DFT results

* Cd4Zn4Te3S5 in #8: GGA-PBEsol electron effective mass m* 0.10 mₑ
* CrHfCN in Cm, V substituting for Cr, 1 in 8: PBEsol+DMFT largest screened d-shell local moment in the paramagnetic phase 2.582 Bohr magnetons, largest instantaneous d-electron local moment 2.938 Bohr magnetons
* SiN2 in #205: HSE06 theoretical maximum gap around the Fermi energy 6.900 eV, theoretical energy of the lowest unoccupied state relative to the highest occupied state 6.900 eV
* Cd3Hg5Te8 in #8, neutral vacancy on the Te sublattice (site 5 of 8), 32-site supercell: r²SCAN average displacement of first-nearest-neighbor atoms away from the defect site -0.265 Å, largest displacement of a host atom 2.380 Å
* YPt2Si in Pnma, (100) surface, 3.6 Å film: GGA-PBEsol surface formation energy 1.83 J/m2
* NbRu3(0001) in #194, film 8.7 angstroms in thickness: HSE06 (remark: doubtful: the k-mesh, or the interpolation on it, may be too coarse) WF 4.43 eV
* Bi3InTe6(010) in #36, film 7.6 angstroms in thickness: HSE06 E_vac − E_VBM 5.53 eV
* Mg2TaPd9 in #123, Mg-site In, site fraction 1/8: rev-vdW-DF2 (remark: doubtful: it includes the strain energy of another functional's geometry) energy of substitution -0.06 eV